First-principles data

| Compound | Symmetry | Case | Theory | Remark | Result |
|---|---|---|---|---|---|
| Al1 Co3 Sc2 | P6_3/mmc | - | PBEsol+DMFT | - | calculated band gap 0.00 eV |
| Ga1 Ir3 | Fm-3m | - | BEEF-vdW | - | formation energy per atom 0.18 eV atom⁻¹ |
| Co2 Lu2 Mg3 Y2 | Pm | - | PET-OMat-S (machine-learned potential) | - | V/N 23.3 Å³ per atom |
| Al1 Fe2 Pt3 | Cmmm | AFM, alternating (100) planes | PBEsol | - | density ρ 14.69 g/cm^3; average nearest-neighbour interatomic distance 2.632 Å |
| ordered Sn0.75Si0.25O2 | I-42m | - | vdW-DF2 | - | electron band mass 0.11 m₀ |
| L21 MnPd2In | - | +1% biaxial strain parallel to (001) | SevenNet-l3i5 (machine-learned potential) | - | strain energy Es -0.251 meV/atom; average in-plane stress (tensile positive) -0.228 GPa |
| ordered Mg0.25Zn0.75CN2 | R-3m | - | PET-MAD-S 1.6 (machine-learned potential) | - | formation energy per atom -0.33 eV atom⁻¹ |
| Sr2HfTiO6 | Fm-3m | at 10 GPa | PBEsol | - | electron band mass 0.56 m₀ |
| S4 Se4 Ti1 W3 | P3m1 | - | LDA | doubtful: it includes the strain energy of another functional's geometry | formation energy per atom -0.88 eV atom⁻¹ |
| CaS2C2O6H6 | R-3 | - | LC-ωPBE | - | calculated min. direct gap 12.29 eV |
| Ac1 Fe1 H6 Li1 | P3m1 | ε = -1.5% along [0001], all other strain components zero | PBEsol | doubtful | hole effective mass (harmonic mean over directions) 6.165 m₀ |
| Lu6 Se5 | C2/m | with the lattice vectors of Sc6Se5 | r2SCAN | - | K0 116 GPa |
| Ge1 Ru3 | Fm-3m | with the lattice vectors of Fe3Ge | WC | - | magnetic moment per atom 0.00 μB/atom |
| Cs2Ca2PAs | P4mm | - | r2SCAN | - | V/N 36.2 Å³ per atom |
| Al1 As5 B1 Ga3 | R3m | - | PET-OMAD-S (machine-learned potential) | - | C44 36.43 GPa; isotropic Poisson ratio (VRH) 0.266; Vickers hardness HV from an empirical formula 6.178 GPa; vL (polycrystal) 5.093 km s⁻¹; vt (polycrystal) 2.877 km s⁻¹; θD from the mean sound velocity 346.0 K |
| Ta5 V3 | P4/mmm | - | r2SCAN | - | near-Fermi-level density of states (DOS, window half-width ≈ 0.2 eV) 1.559 states/eV per atom |
| CaLa2O4 | Fd-3m | - | BEEF-vdW | - | V/N 19.1 Å³ per atom |
| Fe1 Ni5 | P4/mmm | - | SevenNet-l3i5 (machine-learned potential) | - | formation energy per atom 0.00 eV atom⁻¹ |
| Mo2C | I4/mcm | - | HSE06 | - | V/N 11.5 Å³ per atom |
| C1 La1 N2 O2 Y1 | P3m1 | - | HSE06 | - | calculated band gap 5.17 eV |
| Ag1 F6 Ni1 Rb2 | Fm-3m | - | LAK | - | magnetic moment per atom 0.10 μB/atom |
| F4 H2 Hg1 | C2/m | - | r²SCAN-L | doubtful: it includes the strain energy of another functional's geometry | formation energy per atom -1.54 eV atom⁻¹ |
| Ba1 Cr1 F6 | Fm-3m | - | r2SCAN | - | largest atomic spin magnetic moment 1.779 Bohr magnetons |
| Ag10 Mn1 | C2/m | with the lattice vectors of MnPd10 | PBEsol | - | near-Fermi-level density of states (DOS, window half-width ≈ 0.4 eV) 0.296 states/eV per atom; spin polarization P close to the Fermi level -15.49 %; largest atomic spin magnetic moment 3.718 Bohr magnetons |